First-principles data

According to rVV10, L10 PdPt (space group P4/mmm) (-1.5% (001) biaxial strain, out-of-plane dimension fixed) has a density of electronic states g(E) within roughly 0.2 eV on either side of the Fermi level of 1.914 states/eV per atom, an elastic strain energy of 10.10 meV per atom and a mean in-plane stress σ_∥ (positive = tensile) of -6.920 GPa.